At the HSE06 level, Bi on In's site in InAlP2 [P-4m2] shows a distance between Bi and its nearest neighbor P in the +2 charge state of 2.58 angstrom, a bismuth displacement from the lattice site in the +2 charge state of 0.01 angstrom, a distance between Bi and its nearest neighbor P in the +1 charge state of 2.65 angstrom, a bismuth displacement from the lattice site in the +1 charge state of 0.01 angstrom, a distance between Bi and its nearest neighbor P in the 0 charge state of 2.72 angstrom and a bismuth displacement from the lattice site in the 0 charge state of 0.01 angstrom.